DFT results

Formula; Space group; Case; Functional; Remark; Result
LaRh6In5; Cmmm, no. 65; (010) surface, 20.4 Å film; HSE; -; density of states within about 0.2 eV of the Fermi level 0.362 states/eV per atom
Pd2In; C2/m, no. 12; (110) surface, 14.7 Å film; BLYP; -; density of states within about 0.2 eV of the Fermi level 0.345 states/eV per atom
Ti3NbC2N2; R3m; -; vdW-DF3-opt1; -; density of states within about 0.2 eV of the Fermi level 0.376 states/eV per atom
La3Pd; Pnma; (100) surface, 10.8 Å film; GGA-PBEsol; -; density of states within about 0.2 eV of the Fermi level 1.412 states/eV per atom
HfIr2Zn; Fm-3m, no. 225; (110) surface, 8.8 Å film; HSE; -; density of states within about 0.2 eV of the Fermi level 0.408 states/eV per atom
HfZrCN; P3m1; (11-20) surface, 8.0 Å film; HSE; -; density of states within about 0.2 eV of the Fermi level 0.239 states/eV per atom
YMnC2; P63/mmc; (11-20) surface, 5.0 Å film; r²SCAN; doubtful: the cells may differ in a second way, such as a distortion that only some of them made, so their differences needn't come from the stated change; "density of states within about 0.2 eV of the Fermi level 0.387 states/eV per atom; spin polarisation near the Fermi level 4.44 %; largest spin moment on one atom 2.442 μB"
BaZnGa; P63/mmc, no. 194; -; r²SCAN; -; density of states within about 0.2 eV of the Fermi level 0.805 states/eV per atom
Ta4NbW; P4/mmm; -; LDA; -; density of states within about 0.2 eV of the Fermi level 1.142 states/eV per atom
TaNb2Mo3; P4/mmm, no. 123; (101) surface, 9.1 Å film; r2SCAN+SOC; -; density of states within about 0.2 eV of the Fermi level 0.828 states/eV per atom
Ti6C3N2; C2/m, no. 12; (110) surface, 4.3 Å film; SG4; -; density of states within about 0.2 eV of the Fermi level 0.636 states/eV per atom
La2PdAl6; P-3m1; (10-10) surface, 21.0 Å film; r2SCAN+SOC; -; density of states within about 0.2 eV of the Fermi level 0.546 states/eV per atom
YMn2PN; Cmcm; (100) surface, 7.1 Å film; HSE; -; "density of states within about 0.2 eV of the Fermi level 0.284 states/eV per atom; spin polarisation near the Fermi level 14.58 %; largest spin moment on one atom 3.648 μB"
BaPdSiGe2; I4mm, no. 107; (100) surface, 6.8 Å film; HSE; doubtful; density of states within about 0.2 eV of the Fermi level 0.372 states/eV per atom
Pd2B; Pnnm, no. 58; (010) surface, 10.2 Å film; HSE; -; density of states within about 0.2 eV of the Fermi level 0.208 states/eV per atom
Sc5Pt4Zn; P4/mmm, no. 123; (110) surface, 9.4 Å film; r2SCAN+rVV10; -; density of states within about 0.2 eV of the Fermi level 0.602 states/eV per atom
Ti4ZnGeC2; P-6m2, no. 187; (11-20) surface, 7.6 Å film; GGA-PBEsol; -; density of states within about 0.2 eV of the Fermi level 0.637 states/eV per atom
Pt4Ag; C2/m, no. 12; (001) surface, 12.0 Å film; GGA-PBEsol; -; density of states within about 0.2 eV of the Fermi level 1.508 states/eV per atom
Ag2Al; P21/m, no. 11; -; HISS; -; density of states within about 0.2 eV of the Fermi level 0.201 states/eV per atom
VNi2Ga; P4/mmm, no. 123; (110) surface, 3.7 Å film; r²SCAN; -; density of states within about 0.2 eV of the Fermi level 1.046 states/eV per atom
Y2Pt2In3; C2/m; -; HSE; -; density of states within about 0.2 eV of the Fermi level 0.591 states/eV per atom
CaRhSi; P4/nmm, no. 129; (100) surface, 14.3 Å film; GGA-PBEsol; -; density of states within about 0.2 eV of the Fermi level 0.587 states/eV per atom
TaRuCu2; I4/mmm; (100) surface, 7.3 Å film; r2SCAN+SOC; -; density of states within about 0.2 eV of the Fermi level 0.574 states/eV per atom
Zr2PdZn2; P4/mbm, no. 127; -; GGA-PBEsol; -; density of states within about 0.2 eV of the Fermi level 0.775 states/eV per atom
Nb2VMo; Fm-3m, no. 225; (110) surface, 6.7 Å film; BLYP; -; density of states within about 0.2 eV of the Fermi level 1.299 states/eV per atom
MoPt3Ni3; P63/m, no. 176; (0001) surface, 4.3 Å film; HSE; -; density of states within about 0.2 eV of the Fermi level 0.663 states/eV per atom
Ti2MoSb; P4/mmm, no. 123; -; GGA-PBEsol; -; "density of states within about 0.2 eV of the Fermi level 0.817 states/eV per atom; mean Fermi velocity 3.055 10⁵ m/s; shear modulus (Hill average) 68.28 GPa; Young's modulus (Hill average) 179.0 GPa; elastic constant C11 227.9 GPa; elastic constant C12 132.4 GPa"
AgCu4Al3; P3m1, no. 156; (11-20) surface, 6.8 Å film; BEEF-vdW; -; density of states within about 0.2 eV of the Fermi level 0.340 states/eV per atom
Hf2Pd3Ag; P4mm, no. 99; (110) surface, 9.7 Å film; r2SCAN+SOC; -; density of states within about 0.2 eV of the Fermi level 0.581 states/eV per atom
BaAg4Sb2; P42/mnm, no. 136; (100) surface, 8.5 Å film; HISS; -; density of states within about 0.2 eV of the Fermi level 0.203 states/eV per atom
LaAlSi2; P-3m1, no. 164; (11-20) surface, 10.4 Å film; r2SCAN+SOC; -; density of states within about 0.2 eV of the Fermi level 0.320 states/eV per atom
TiPdSi; P-62m, no. 189; (10-10) surface, 14.7 Å film; GGA-PBEsol; -; density of states within about 0.2 eV of the Fermi level 0.821 states/eV per atom